Calculated properties

Task: estimate the DFT (r2SCAN) result for a sulfur interstitial defect in V₂C [Pbcn, orthorhombic] (remark: with one C atom pushed out of its site, with the framework broken).
Answer: binding energy of a single interstitial S atom -0.24 eV

Q: What does DFT (r2SCAN) give for a sulfur interstitial defect in Zr₅Si₄ [P4₁2₁2, tetragonal]?
A: The binding energy of a single interstitial S atom is 0.11 eV, the relaxation volume of one S interstitial is 17.5 Å3 and the change in total magnetic moment of the cell on adding one S atom is 0.00 μB.

Task: estimate the DFT (r2SCAN) result for a sulfur interstitial defect in Zr₂TiC₂ [C2/m, monoclinic] (remark: with one C atom pushed out of its site, with the framework broken).
Answer: binding energy of a single interstitial S atom 2.83 eV

Q: What does DFT (r2SCAN) give for a sulfur interstitial defect in Co₃Ni₂ [R3̄m, rhombohedral]?
A: The binding energy of a single interstitial S atom is -1.89 eV, the relaxation volume of one S interstitial is 18.8 Å3 and the change in total magnetic moment of the cell on adding one S atom is -1.29 μB.

Q: What does DFT (r2SCAN) give for interstitial S in Ti2NbSn [Cmcm]?
A: The binding energy of a single interstitial S atom is 0.95 eV, the relaxation volume of one S interstitial is 18.6 Å3 and the change in total magnetic moment of the cell on adding one S atom is 0.00 μB.

Task: estimate the DFT (r2SCAN) result for a sulfur interstitial defect in cubic NiP₂ [Pa3̄, cubic] (remark: with one P atom pushed out of its site, with the framework broken).
Answer: binding energy of a single interstitial S atom -2.57 eV

Task: estimate the DFT (r2SCAN) result for a sulfur interstitial defect in CoNi₂ [Immm, orthorhombic].
Answer: binding energy of a single interstitial S atom -2.24 eV, relaxation volume of one S interstitial 17.8 Å3 and change in total magnetic moment of the cell on adding one S atom -1.55 μB

Task: estimate the DFT (r2SCAN) result for interstitial S in Ru2Si3 [Pbcn] (remark: may include the filling of a band, with the framework broken).
Answer: binding energy of a single interstitial S atom -3.82 eV

Task: estimate the DFT (r2SCAN) result for a sulfur interstitial defect in Zr₂AlC MAX phase [P6₃/mmc, hexagonal] (remark: with one Al atom pushed out of its site, with the framework broken).
Answer: binding energy of a single interstitial S atom 3.01 eV

Task: estimate the DFT (r2SCAN) result for a sulfur interstitial defect in Ta₃Al₂N [P4₁32, cubic] (remark: with the framework broken).
Answer: binding energy of a single interstitial S atom -3.82 eV

Q: What does DFT (r2SCAN) give for a sulfur interstitial defect in Ni₃Cu [I4/mmm, tetragonal]?
A: The binding energy of a single interstitial S atom is -1.69 eV, the relaxation volume of one S interstitial is 18.7 Å3 and the change in total magnetic moment of the cell on adding one S atom is -1.67 μB.

Task: estimate the DFT (r2SCAN) result for interstitial S in Ti3Ni7 [C2/m] (remark: with the framework broken).
Answer: binding energy of a single interstitial S atom -0.64 eV

Task: estimate the DFT (r2SCAN) result for a sulfur interstitial defect in FeAl₃Si₂ [Pbcn, orthorhombic].
Answer: binding energy of a single interstitial S atom -0.59 eV, relaxation volume of one S interstitial 20.1 Å3 and change in total magnetic moment of the cell on adding one S atom 0.00 μB

Q: What does DFT (r2SCAN) give for a sulfur interstitial defect in Tb₄Pb₂C [I4/mmm, tetragonal] (remark: 4f moments left out)?
A: The binding energy of a single interstitial S atom is 1.44 eV, the relaxation volume of one S interstitial is 12.6 Å3 and the change in total magnetic moment of the cell on adding one S atom is 0.00 μB.

Task: estimate the DFT (r2SCAN) result for a sulfur interstitial defect in Pt₅Cu₃ [R3̄m, rhombohedral] (remark: sensitive to the k-mesh).
Answer: binding energy of a single interstitial S atom -2.27 eV

Task: estimate the DFT (r2SCAN) result for a sulfur interstitial defect in NiCu₃ [Pm3̄m, cubic].
Answer: binding energy of a single interstitial S atom -1.57 eV, relaxation volume of one S interstitial 21.9 Å3 and change in total magnetic moment of the cell on adding one S atom 0.00 μB

Q: What does DFT (r2SCAN) give for a sulfur interstitial defect in Ti₅Si₃ [P6₃/mcm, hexagonal]?
A: The binding energy of a single interstitial S atom is 3.29 eV, the relaxation volume of one S interstitial is 9.0 Å3 and the change in total magnetic moment of the cell on adding one S atom is 0.00 μB.

Q: What does DFT (r2SCAN) give for a sulfur interstitial defect in rock-salt InAs (remark: with one As atom pushed out of its site, with the framework broken)?
A: The binding energy of a single interstitial S atom is 0.49 eV.

Task: estimate the r2SCAN+rVV10 result for a sulfur interstitial defect in ordered In₀.₁₂₅Ga₀.₈₇₅Sb [F4̄3m, cubic] (remark: with the framework broken).
Answer: binding energy of a single interstitial S atom -0.77 eV

Q: What does DFT (r2SCAN) give for a sulfur interstitial defect in Sc₅Ni₄Si₆ [Immm, orthorhombic]?
A: The binding energy of a single interstitial S atom is 0.22 eV, the relaxation volume of one S interstitial is 15.8 Å3 and the change in total magnetic moment of the cell on adding one S atom is 0.00 μB.

Task: estimate the DFT (r2SCAN) result for a sulfur interstitial defect in Hf₅Al₂C₃ [R3̄m, rhombohedral] (remark: with the framework broken).
Answer: binding energy of a single interstitial S atom 1.01 eV

Q: What does DFT (r2SCAN) give for a sulfur interstitial defect in Pd₅Cd₂Tl [I4/mmm, tetragonal]?
A: The binding energy of a single interstitial S atom is -1.34 eV, the relaxation volume of one S interstitial is 25.5 Å3 and the change in total magnetic moment of the cell on adding one S atom is 0.00 μB.

Task: estimate the DFT (r2SCAN) result for a sulfur interstitial defect in Fe₅B₂ [Cmmm, orthorhombic].
Answer: binding energy of a single interstitial S atom -2.86 eV, relaxation volume of one S interstitial 19.6 Å3 and change in total magnetic moment of the cell on adding one S atom 0.16 μB

Q: What does DFT (r2SCAN) give for interstitial S in Sc2CuGa8 [P4/mmm] (remark: with one Ga atom pushed out of its site, sensitive to the k-mesh, with the framework broken)?
A: The binding energy of a single interstitial S atom is -0.58 eV.